Q: What does r2SCAN give for CsNa$_{3}$Li$_{12}$Ge$_{4}$O$_{16}$ in I4/m, tetragonal?
A: The mean Bader charge on cesium atoms is 0.83 e, the mean Bader charge on sodium atoms is 0.88 e, the mean Bader charge on lithium atoms is 0.89 e, the mean Bader charge on germanium atoms is 2.36 e and the mean Bader charge on oxygen atoms is -1.48 e.

Task: estimate the r2SCAN result for BaPdAu$_{2}$ in R$\bar{3}$m, rhombohedral.
Answer: Ba-site V$_{zz}$ -11.8 ×10²¹ V/m², η$_{Q}$(Ba) 0.00, Ba quadrupolar coupling magnitude 67.3 MHz, Ba NQR frequency ν$_{NQR}$ (highest line) 33.6 MHz, Pd-site V$_{zz}$ 7.80 ×10²¹ V/m² and η$_{Q}$(Pd) 0.00